Calculated properties

orthorhombic Cs2SnCdBr3Cl3 [Pmmm], lattice fixed to that of Cs2SnGeBr3Cl3 | GGA-PBEsol | density of states within about 0.2 eV of the Fermi level: 0.022 states/eV per atom
tetragonal KBaI2Br [P4/mmm] | GGA-PBEsol | formation energy: -1.79 eV/atom